Calculated properties

Within r²SCAN+rVV10, a single Co adatom on the Mo(110) surface whose outermost layer is one-quarter Ru (remark: functionals disagree on its spin; the added element's arrangement is assumed) is found to have a closest Mo separation at the diffusion saddle point (lowest-barrier hop) of 2.38 Å, a vertical distance above the clean surface's outermost atom at the saddle of the minimum-barrier hop of 1.87 Å, a Bader charge at the saddle point of the lowest-barrier hop of -0.14 e and an unsigned Hirshfeld spin moment of the adatom in the transition state for the easiest hop of 1.99 μ_B.